Simulation summary

r2SCAN+rVV10 run on AgSbF6 in #148 finished: density ρ = 4.80 g/cm^3, energy relative to the most stable decomposition products = 13 meV/atom, crystal binding energy relative to isolated atoms = 3.65 eV per atom; vs measured: AgSbF6 (KSbF6 type, cubic, Ia-3): density = 4.75 g/cm³ (pycnometry)